Simulation summary

We ran scalar-relativistic PBE0 on an isolated pair of neutral S and I atoms (lowest electronic state found, relative to the separate atoms) (remark: not checked against measurements) and found that its interaction energy (0.25 Å apart) is 8866.0 eV, its interaction energy (0.3 Å apart) is 5917.0 eV, its interaction energy (0.35 Å apart) is 4024.7 eV, its interaction energy (0.4 Å apart) is 2824.3 eV, its interaction energy (0.45 Å apart) is 2052.8 eV and its interaction energy (0.5 Å apart) is 1539.0 eV.